Calculated properties

According to r²SCAN+rVV10+SOC, a single S interstitial in the interior of a freestanding, 2% biaxially tensile-strained 2H-WS2 monolayer (remark: the same atoms are lower as another defect; an unsure charge correction; such values missed their lab check) has an E(0/2−) - E_VBM of 1.95 eV, an E_CBM - E(0/2−) of -0.52 eV and a (0/-2) transition level referenced to vacuum of -3.84 eV.

At the HSE06 + a hydrogenic model with r²SCAN's band mass level, Mg_i in ordered InAs0.25P0.75 (P-43m) (alloy with an ordered atomic arrangement) (remark: a lower state may be missing; this method missed its lab check) shows an E(2+/+) - E_VBM of 1.12 eV, an E_CBM - E(2+/+) of 0.03 eV, an E(+/0) - E_VBM of 1.15 eV and an E_CBM - E(+/0) of 0.00 eV.

According to r²SCAN with HSE06 band edges, As_Zr in ordered Hf0.5Zr0.5O2 (P-1) (alloy with an ordered atomic arrangement) (remark: the host's gap may be too narrow; this method missed its lab check) has an E(+/−) - E_VBM of 2.22 eV and an E_CBM - E(+/−) of 3.16 eV.

At the DFT (r2SCAN) level, an extra Ir atom in fluorosilicate glass (SiOF) with 7% F (mean over cells' lowest sites) (remark: not checked against measurements; the glass is a bond-switching model) shows an E(2+/+) - E_VBM of 1.35 eV, an E(+/0) - E_VBM of 2.34 eV and an E(0/−) - E_VBM of 4.36 eV.

According to DFT (r2SCAN), Zn_Si–Na_i in Si-I (global-minimum configuration found for each charge state) has an E(0/−) - E_VBM of 0.13 eV, a shift per unit pressure of the (0/-1) defect level measured from the valence band edge, E_T − E_V of -5 meV/GPa and a shift per unit pressure of the (0/-1) trap depth measured from the conduction band edge, E_C − E_T of -13 meV/GPa.

According to r²SCAN with HSE06 band edges, Cr_La in A-La2O3 (remark: less sure for a partly filled d or f shell; r2SCAN misplaces the host's 4f levels; a charge may not be stable; the host's gap may be too narrow; this method missed its lab check) has an E(2−/3−) - E_VBM of 4.75 eV and an E_CBM - E(2−/3−) of 0.53 eV.

At the DFT (r2SCAN) level, interstitial O in amorphous In-Ga oxide (In:Ga = 3:1) (at a site where it rests at charge 0 as a peroxide ion, with O bonded to Ga at 1.96 Å, In at 2.20 Å, and O bonded to Ga at 1.88 Å, In at 2.56 Å) (remark: a learned potential made the glass; not checked against measurements, and a related check on crystals missed; one site in one model) shows an E(0/2−) - E_VBM of 0.72 eV.

At the hybrid DFT (HSE06) level, Mn_Si in 4H-SiC (Si_h site, net magnetic moment 2 μB when the charge is +1 and 3 μB when it is 0) shows an E(+/0) - E_VBM of 1.04 eV and an E_CBM - E(+/0) of 2.10 eV.

According to hybrid DFT (HSE06), Se_In point defect in suspended monolayer InSe (remark: such values missed their lab check) has an E(+/0) - E_VBM of 0.65 eV, an E_CBM - E(+/0) of 1.62 eV, a (+1/0) transition level referenced to vacuum of -5.79 eV, an E(0/−) - E_VBM of 1.12 eV, an E_CBM - E(0/−) of 1.15 eV and a (0/-1) transition level referenced to vacuum of -5.32 eV.

At the rev-vdW-DF2 level, interstitial C inside the layer in free-standing monolayer 1T-SnS2 (remark: the same atoms are lower as another defect; such values missed their lab check) shows an E(−/2−) - E_VBM of 2.18 eV, an E_CBM - E(−/2−) of -0.70 eV and a (-1/-2) transition level referenced to vacuum of -4.77 eV.

At the hybrid DFT (HSE06) level, As_i in rhombohedral Bi2Te3 (R-3m) (remark: a lower state may be missing; spin-orbit coupling matters here, and is left out; this method missed its lab check) shows an E(3+/−) - E_VBM of 0.50 eV and an E_CBM - E(3+/−) of 0.34 eV.

At the HISS level, F_N in alpha-GaN (net spin moment: 1 μB for charge +1, 0 μB for charge 0) (remark: one charge is never the lowest (negative U); this method missed its lab check) shows an E(+/0) - E_VBM of 2.97 eV and an E_CBM - E(+/0) of 1.09 eV.

According to DFT (r2SCAN), an excess Mo atom in non-crystalline TiO2 (lowest-energy site per supercell, averaged over supercells) (remark: not checked against measurements; a learned potential made the glass; charge or spin leaves the guest in some cells) has an E(5+/4+) - E_VBM of 2.22 eV and an E(4+/3+) - E_VBM of 2.42 eV.

According to PBEsol on r²SCAN geometries, an extra Ag atom in amorphous SiO2 (mean over cells' lowest sites) (remark: not checked against measurements; a learned potential made the glass; charge or spin leaves the guest in some cells; an electronic state is unsure; inside a band) has an E(2+/+) - E_VBM of -0.82 eV.

According to DD-RSH-CAM, F_i in wurtzite CdSe (P6_3mc) (remark: a lower state may be missing; spin-orbit coupling matters here, and is left out; this method missed its lab check) has an E(+/−) - E_VBM of 0.54 eV and an E_CBM - E(+/−) of 1.56 eV.

According to r²SCAN with HSE06 band edges, W_i in ordered In0.125Al0.875N (Cm) (alloy with an ordered atomic arrangement) (remark: a lower state may be missing; spin-orbit coupling matters here, and is left out; less sure for a partly filled d or f shell; an unsure finite-size correction; the host's gap may be too narrow) has an E(4+/3+) - E_VBM of 1.22 eV, an E_CBM - E(4+/3+) of 3.31 eV, an E(3+/2+) - E_VBM of 2.10 eV and an E_CBM - E(3+/2+) of 2.43 eV.

At the HSE06 + a hydrogenic model with r²SCAN's band mass level, Y_Zn in cubic ZnSe (remark: the host's gap may be too narrow; this method missed its lab check) shows an E(+/0) - E_VBM of 2.40 eV and an E_CBM - E(+/0) of 0.02 eV.

At the DFT (r2SCAN) level, Ta_Hf in HfO2 (hafnium oxide) (Pca2_1) (spin state with total moment 1 μB for defect charge -2 and 0 μB for defect charge -3, metastable form of the defect at charge -3) (remark: one charge is never the lowest (negative U); this method missed its lab check) shows an E(2−/3−) - E_VBM of 4.49 eV and an E_CBM - E(2−/3−) of 0.45 eV.

At the G0W0@r²SCAN + r²SCAN relaxation energies level, B_i in alpha-Al2O3 (R-3c) (remark: a lower state may be missing; an unsure finite-size correction; the host's gap may be too narrow; not converged with the cell's size; not checked against measurements) shows an E(3+/+) - E_VBM of 6.00 eV.

According to DD-RSH-CAM, P_i in α-Ga2O3 (R-3c) (remark: a lower state may be missing; the host's gap may be too wide; this method missed its lab check) has an E(3+/+) - E_VBM of 4.94 eV, an E_CBM - E(3+/+) of 0.96 eV, an E(+/−) - E_VBM of 5.63 eV and an E_CBM - E(+/−) of 0.28 eV.

At the rev-vdW-DF2 level, substitutional Ta at the Mo site in a freestanding 2H-MoS2 monolayer under a tensile biaxial strain of 2% (remark: such values missed their lab check) shows an E(+/0) - E_VBM of -0.27 eV, an E_CBM - E(+/0) of 1.58 eV, a (+1/0) transition level referenced to vacuum of -6.33 eV, an E(0/−) - E_VBM of 0.48 eV, an E_CBM - E(0/−) of 0.83 eV and a (0/-1) transition level referenced to vacuum of -5.58 eV.

At the dielectric-dependent range-separated hybrid r²SCAN level, Se_Sn point defect in suspended monolayer 1T-SnSe2 (remark: one charge is never the lowest in HSE06 (negative U); an unsure charge correction; a charge is only barely stable; such values missed their lab check) shows an E(2+/+) - E_VBM of 0.62 eV, an E_CBM - E(2+/+) of 1.74 eV and a (+2/+1) transition level referenced to vacuum of -6.42 eV.

At the hybrid DFT (HSE06) level, H_C in C (Fd-3m) (remark: the host's gap may be too narrow; this method missed its lab check) shows an E(+/0) - E_VBM of 0.55 eV, an E_CBM - E(+/0) of 4.75 eV, an E(0/−) - E_VBM of 2.37 eV, an E_CBM - E(0/−) of 2.93 eV, an E(−/2−) - E_VBM of 4.46 eV and an E_CBM - E(−/2−) of 0.84 eV.

According to DFT (r2SCAN), O-site N in amorphous In-Ga mixed oxide ([In]:[Ga] = 1:5) (O site, originally CN = 4 with r(O–Ga) = 1.89, 1.93, 2.06, 2.28 Å) (remark: a learned potential made the glass; not checked against measurements, and a related check on crystals missed; one site in one model; includes a lasting rearrangement of the glass) has an E(+/−) - E_VBM of 0.78 eV.

According to DD-RSH-CAM, B on As's site in zinc-blende GaAs (F-43m) (remark: spin-orbit coupling matters here, and is left out; may be too deep) has an E(−/2−) - E_VBM of 0.49 eV and an E_CBM - E(−/2−) of 1.08 eV. As measured, GaAs (F-43m) has a defect level above the valence band of 203 meV (for B, acceptor, B on As site, -/2- transition).

According to r²SCAN+rVV10, an unsupported puckered SnSe monolayer with two adjacent Se atoms removed from the same plane (remark: such values missed their lab check) has an E(+/0) - E_VBM of 0.36 eV, an E_CBM - E(+/0) of 1.03 eV and a (+1/0) transition level referenced to vacuum of -4.29 eV.

According to DFT (r2SCAN), Si_N in beta-Si3N4 (3-coordinate N site, mean N–Si bond length 1.73 Å, spin-only moments 1 μB (charge +2) and 0 μB (charge +1)) (remark: one charge would lose its carrier to a band; this method missed its lab check) has an E(2+/+) - E_VBM of -0.24 eV and an E_CBM - E(2+/+) of 5.23 eV.

At the hybrid DFT (HSE06) level, Mo_As in monoclinic As2Se3 (P2_1/c) (Wyckoff position 4e, coordinated by 3 Se at 2.43 Å on average) (remark: a lower state may be missing; less sure for a partly filled d or f shell; a charge may not be stable) shows an E(2+/+) - E_VBM of 0.10 eV and an E_CBM - E(2+/+) of 1.96 eV.

According to hybrid DFT (HSE06), N on O's site in amorphous In-Ga-Zn oxide (In:Ga:Zn = 1:3:2) (at an O site originally bonded to Ga at 1.87 Å, In at 2.07 Å, In at 2.07 Å) (remark: a learned potential made the glass; not checked against measurements, and a related check on crystals missed; one site in one model) has an E(+/−) - E_VBM of 1.56 eV.

According to DD-RSH-CAM, C on O's site in ferroelectric LiNbO3 (R3c) has an E(4+/2−) - E_VBM of 4.36 eV and an E_CBM - E(4+/2−) of 1.93 eV.

According to r²SCAN+rVV10 on r²SCAN geometries, an excess Mo atom in non-crystalline Zn2SiO4 (lowest-energy site per supercell, averaged over supercells) (remark: not checked against measurements; a learned potential made the glass) has an E(4+/3+) - E_VBM of 0.70 eV.

According to r²SCAN+rVV10, an intralayer Se interstitial in free-standing monolayer Janus 2H-WSSe (remark: the same atoms are lower as another defect; such values missed their lab check) has an E(0/−) - E_VBM of 2.07 eV, an E_CBM - E(0/−) of -0.22 eV, a (0/-1) transition level referenced to vacuum of -3.60 eV, an E(−/2−) - E_VBM of 2.36 eV, an E_CBM - E(−/2−) of -0.51 eV and a (-1/-2) transition level referenced to vacuum of -3.31 eV.